Simulation summary

We ran transition-state theory on HSE06-D3(BJ)//r²SCAN+rVV10 on the etch step (*Si)Si(OH)3 + H2O(g) + H2O(g) → *SiH + H2O(g) + Si(OH)4(g) (H2O breaking the last Si-Si back bond, with a second H2O as the proton's relay; once the site has reacted with 2 H2O) on H/Si₀.₅Ge₀.₅(100)-(2×1) at a coverage of one H on each dimer atom (Si–O = 1.63/1.64/1.65 Å and Si–Si = 2.36 Å at the reacting Si before scission of its 2.36 Å bond, 1.22 nm² supercell) (remark: r2SCAN+rVV10 missed its lab check on barriers; one random arrangement of the alloy) and found that its log₁₀ of the surface reaction rate constant k (s⁻¹) from the adsorbed state at 25 °C is -4.4, its log₁₀ of the surface reaction rate constant k (s⁻¹) from the adsorbed state at 250 °C is 2.7 and its log₁₀ of the surface reaction rate constant k (s⁻¹) from the adsorbed state at 600 °C is 6.5. When the reaction SiH2Cl* + H* → SiH2* + HCl(g) (elimination from an adsorbed fragment; the group's Cl leaves with the other site's H, and its Si atom bonds to that site) at two neighbouring rebonded atoms at a step's foot (Si-SiH2Cl and Si-H) on otherwise H-terminated Si(001)-(2×1) with rebonded SB steps (4.73 nm² simulation cell) is calculated with transition-state theory on HSE06-D3(BJ)//r²SCAN+rVV10 (remark: not checked against measurements), the log10 k (k in s⁻¹) at 400 °C is -7.8, the log10 k (k in s⁻¹) at 600 °C is -3.0, the log10 k (k in s⁻¹) at 800 °C is 0.0 and the log10 k (k in s⁻¹) at 1000 °C is 2.1. When the reaction O-HfCl3* + Me2NNH2 → O-HfCl2(NHNMe2)* + HCl (co-reactant's ligand exchange; following O-H* + HfCl4 → O-HfCl3* + HCl; the grafted Hf is bonded to one O and one OH of the surface) on α-cristobalite SiO₂(101) terminated by 4.9 non-geminal single silanol groups per nm² (1.63 nm² simulation cell) is calculated with transition-state theory on rev-vdW-DF2//r²SCAN+rVV10 (remark: r2SCAN+rVV10 missed its lab check on barriers; a barrierless path may exist; a lower path may exist; the products lie above the transition state; the saddle may be that of another motion), the log10 k (s⁻¹) for barrier crossing from the adsorbed state, 300 °C is 7.0 and the log10 k (s⁻¹) for barrier crossing from the adsorbed state, 400 °C is 8.1.